Computed values

formula & space group & system & functional & result & experiment \\
\hline
orthorhombic Cs1 Na2 P1 & Pmmn, no. 59 & point defect Sr$_{\mathrm{Cs}}$, 1 in every 8 substituted & r2SCAN & lattice parameter a 4.961 Å; length of lattice vector b 6.799 Å; unit-cell edge length c 7.457 Å; doped-site bond distance d$_{avg}$, averaged over the 16 nearest neighbours 4.009 Å; relative variation of the volume per atom -1.634 % & - \\
Bi3Te2S & P-3m1 & - & rVV10 & lattice parameter a 4.416 Å; unit-cell edge length c 23.68 Å & a = 4.316, c = 23.43 Å (sulphotsumoite) \\
tetragonal Ag2 Ge1 Mg1 Te4 & I$\bar{4}$2m, no. 121 & - & r2SCAN & lattice parameter a 6.343 Å; unit-cell edge length c 12.73 Å & - \\
GdInO3 & P63cm & F substituting for O (site 4 of 4), 1 in 18 & PBEsol & lattice parameter a 6.339 Å; unit-cell edge length c 12.43 Å; doped-site bond distance d$_{avg}$, averaged over the 4 nearest neighbours 2.429 Å; relative variation of the volume per atom 1.293 % & - \\
orthorhombic MgSiN$_{2}$ & - & point defect As$_{\mathrm{N}}$ (site 1 of 2), 1 in every 16 substituted & HSE06 & lattice parameter a 5.278 Å; length of lattice vector b 6.594 Å; unit-cell edge length c 5.115 Å; doped-site bond distance d$_{avg}$, averaged over the 2 nearest neighbours 2.197 Å; relative variation of the volume per atom 5.265 % & - \\
monoclinic Cl2 Hf1 S2 & C2/m, no. 12 & - & HSE06+D3 & lattice parameter a 6.348 Å; length of lattice vector b 11.74 Å; unit-cell edge length c 6.807 Å; crystal density 4.408 g cm⁻³; average nearest-neighbor distance ⟨d$_{NN}$⟩ 2.334 Å; lattice parameter β (conventional cell) 111.4 degrees & - \\
CrPt2Al & P4/mmm & - & r2SCAN & lattice parameter a 4.022 Å; unit-cell edge length c 3.602 Å & - \\
tetragonal O4 Sn1 Sr2 & P4$_{2}$/ncm, no. 138 & point defect Y$_{\mathrm{Sr}}$, 1 in every 8 substituted & r2SCAN & lattice parameter a 5.818 Å; unit-cell edge length c 12.47 Å; doped-site bond distance d$_{avg}$, averaged over the 7 nearest neighbours 2.494 Å; relative variation of the volume per atom 1.323 % & - \\
tetragonal Ca2 Ge4 Pt3 Zr1 & P$\bar{4}$m2, no. 115 & point defect As$_{\mathrm{Ge}}$ (site 2 of 3), 25% As doping & r2SCAN & lattice parameter a 4.259 Å; unit-cell edge length c 10.97 Å; doped-site bond distance d$_{avg}$, averaged over the 4 nearest neighbours 2.512 Å; relative variation of the volume per atom 1.121 % & - \\
monoclinic Nb1 O8 Ti3 & Cm, no. 8 & point defect N$_{\mathrm{O}}$ (site 3 of 8), 1 in every 24 substituted & r2SCAN & lattice parameter a 10.36 Å; length of lattice vector b 3.834 Å; unit-cell edge length c 7.689 Å; doped-site bond distance d$_{avg}$, averaged over the 3 nearest neighbours 1.925 Å; relative variation of the volume per atom -0.018 % & - \\
orthorhombic Ca2 Ir1 N2 Pt1 & Pmmm, no. 47 & - & r2SCAN & lattice parameter a 3.725 Å; length of lattice vector b 3.774 Å; unit-cell edge length c 7.191 Å; crystal density 8.138 g cm⁻³; average nearest-neighbor distance ⟨d$_{NN}$⟩ 2.114 Å; mean separation ⟨d⟩ between platinum and its 2 closest neighbors 1.887 Å & - \\
Zr6GeSb2 & P31m & - & r2SCAN & lattice parameter a 7.587 Å; unit-cell edge length c 3.957 Å & - \\
monoclinic Ca1 La2 O6 Zr1 & P2$_{1}$/c, no. 14 & point defect F$_{\mathrm{O}}$ (site 3 of 3), 1 in every 24 substituted & HSE06 & lattice parameter a 5.810 Å; length of lattice vector b 5.989 Å; unit-cell edge length c 10.23 Å; doped-site bond distance d$_{avg}$, averaged over the 4 nearest neighbours 2.458 Å; relative variation of the volume per atom 0.806 % & - \\
chalcopyrite CuGaTe$_{2}$ & - & point defect In$_{\mathrm{Cu}}$, 1 in every 8 substituted & r2SCAN & lattice parameter a 6.114 Å; unit-cell edge length c 12.20 Å; doped-site bond distance d$_{avg}$, averaged over the 4 nearest neighbours 2.893 Å; relative variation of the volume per atom 4.301 % & - \\
tetragonal Al6 As5 Sb1 & P$\bar{4}$m2, no. 115 & - & r2SCAN & lattice parameter a 4.077 Å; unit-cell edge length c 17.26 Å & - \\
orthorhombic Ge3 Nb2 Si5 W2 & Pmm2, no. 25 & - & r2SCAN & lattice parameter a 4.643 Å; length of lattice vector b 4.646 Å; unit-cell edge length c 8.109 Å & - \\
trigonal Ni1 Sn5 Y3 & P31m, no. 157 & point defect In$_{\mathrm{Sn}}$ (9-fold site), 1 in every 15 substituted & r2SCAN & lattice parameter a 7.732 Å; unit-cell edge length c 4.232 Å; doped-site bond distance d$_{avg}$, averaged over the 9 nearest neighbours 3.156 Å; relative variation of the volume per atom -0.346 % & - \\
wurtzite-stannite Cu2HgGeS4 & Pmn21 & Cd substituting for Hg, 1 in 4 & r2SCAN & lattice parameter a 7.703 Å; length of lattice vector b 6.542 Å; unit-cell edge length c 6.310 Å; doped-site bond distance d$_{avg}$, averaged over the 4 nearest neighbours 2.552 Å; relative variation of the volume per atom -0.137 % & - \\
rhombohedral Br6 Li1 Na1 Sn2 & R3, no. 146 & point defect Ga$_{\mathrm{Sn}}$ (site 1 of 2), 1 in every 6 substituted & r2SCAN & lattice parameter a 7.444 Å; unit-cell edge length c 20.24 Å; doped-site bond distance d$_{avg}$, averaged over the 6 nearest neighbours 2.964 Å; relative variation of the volume per atom -0.252 % & - \\
tetragonal Cd2 Se4 Sn1 & I$\bar{4}$, no. 82 & - & r2SCAN & lattice parameter a 5.863 Å; unit-cell edge length c 11.82 Å & - \\
monoclinic Ag1 Pd8 & C2/m, no. 12 & - & r2SCAN & lattice parameter a 9.213 Å; length of lattice vector b 8.329 Å; unit-cell edge length c 3.945 Å; crystal density 11.64 g cm⁻³; average nearest-neighbor distance ⟨d$_{NN}$⟩ 2.769 Å; mean separation ⟨d⟩ between silver and its 12 closest neighbors 2.786 Å & - \\
orthorhombic Ge1 N4 Sn1 Zn2 & Pmn2$_{1}$, no. 31 & point defect S$_{\mathrm{N}}$ (site 1 of 3), 1 in every 16 substituted & r2SCAN & lattice parameter a 6.583 Å; length of lattice vector b 5.784 Å; unit-cell edge length c 5.407 Å; doped-site bond distance d$_{avg}$, averaged over the 4 nearest neighbours 2.355 Å; relative variation of the volume per atom 4.301 % & - \\
cubic Fe1 Si1 & Pm$\bar{3}$m, no. 221 & point defect Ir$_{\mathrm{Si}}$, 1 in every 16 substituted & r2SCAN & lattice parameter a 2.745 Å; doped-site bond distance d$_{avg}$, averaged over the 8 nearest neighbours 2.456 Å; relative variation of the volume per atom 1.937 % & - \\
monoclinic Cd2 Pb4 Se3 Te3 & Cm, no. 8 & - & r2SCAN & lattice parameter a 14.47 Å; length of lattice vector b 4.385 Å; unit-cell edge length c 12.43 Å & - \\
L12 Au$_{3}$Cu & - & point defect Cr$_{\mathrm{Au}}$, 4.17% Cr doping & PBEsol & lattice parameter a 3.969 Å; doped-site bond distance d$_{avg}$, averaged over the 12 nearest neighbours 2.773 Å; relative variation of the volume per atom -0.443 % & - \\
trigonal Ga1 In3 N6 Sc2 & P3m1, no. 156 & - & r2SCAN & lattice parameter a 3.227 Å; unit-cell edge length c 15.61 Å & - \\
Pb4SeTe3 & Pmmm & Bi substituting for Pb (site 2 of 3), 1 in 16 & r2SCAN & lattice parameter a 4.555 Å; length of lattice vector b 6.453 Å; unit-cell edge length c 9.113 Å; doped-site bond distance d$_{avg}$, averaged over the 6 nearest neighbours 3.151 Å; relative variation of the volume per atom -0.269 % & - \\
orthorhombic Co2 Fe3 Ni7 & Pmmm, no. 47 & point defect Au$_{\mathrm{Ni}}$ (site 4 of 4), 14.3% Au doping & PBEsol & lattice parameter a 3.503 Å; length of lattice vector b 3.585 Å; unit-cell edge length c 10.67 Å; doped-site bond distance d$_{avg}$, averaged over the 12 nearest neighbours 2.565 Å; relative variation of the volume per atom 5.776 % & - \\
rhombohedral Ir3 Sc2 Sn2 & R3m, no. 160 & - & r2SCAN & lattice parameter a 4.515 Å; unit-cell edge length c 21.92 Å & - \\
monoclinic Bi2 Ge1 Rh3 & Cm, no. 8 & point defect Pb$_{\mathrm{Bi}}$, 1 in every 12 substituted & r2SCAN & lattice parameter a 6.770 Å; length of lattice vector b 11.69 Å; unit-cell edge length c 5.752 Å; doped-site bond distance d$_{avg}$, averaged over the 5 nearest neighbours 2.774 Å; relative variation of the volume per atom -0.150 % & - \\
Pd2Ag5 & C2/m & - & r2SCAN & lattice parameter a 9.020 Å; length of lattice vector b 4.056 Å; unit-cell edge length c 6.380 Å & - \\
tetragonal Ge7 Si5 Sn2 & I$\bar{4}$m2, no. 119 & - & r2SCAN & lattice parameter a 4.027 Å; unit-cell edge length c 40.12 Å & - \\